Calculated properties

crystal & symmetry & system & method & remark & result \\
\hline
wurtzite gallium mononitride & - & $\mathrm{Ni_{Ga}}$, charge 0, spin 3/2, about C3v symmetry, nucleus: Ga with 4 N at 1.95 Å, 5.51 Å from the atom with the most spin, mean of 3 alike & HSE06 & - & quadrupole coupling eQVzz/h of ⁶⁹Ga 2.10 MHz; field-gradient asymmetry η 0.03; net spin on the atom (in its Voronoi cell) 0.000 electrons \\
β-Ga2O3 & C2/m & vacancy of Ga, charge -2, spin 1/2, on the Ga site with 4 O at a mean 1.84 Å, about Cs symmetry, nucleus: Ga with 6 O at 1.87 to 2.21 Å, part of the defect, 6.55 Å from the atom with the most spin & DD-PBE0 on HSE06 geometries & the state is in doubt & quadrupole coupling eQVzz/h of ⁶⁹Ga -38.2 MHz; net spin on the atom (in its Voronoi cell) 0.000 electrons \\